180° polarization domain wall with (100) as its wall plane in ferroelectric tetragonal PbTiO₃, with a and b clamped to SrTiO3 by PBEsol (remark: not checked against measurements) → domain-wall energy 158.7 mJ/m², domain-wall sideways-motion barrier per unit area (entire wall advancing one step) 79.1 mJ/m², ΔP between the adjacent domains 179.2 μC/cm²
polar orthorhombic (Pca21) ZrO2 with Si on 6.25% of the cation sites, (111) film at 0% biaxial strain, one quasi-random Zr30Si2O64 cell by r²SCAN+rVV10 (remark: not checked against measurements) → mean static dielectric constant at fixed strain 26.6, κ along the surface normal of the film (static, fixed strain) 27.0, tr(ε∞)/3 4.92, static k value along the long a-axis at fixed strain 19.6, ε22^S (static) 28.9, εcc(0) at fixed strain, c being the polar axis 31.3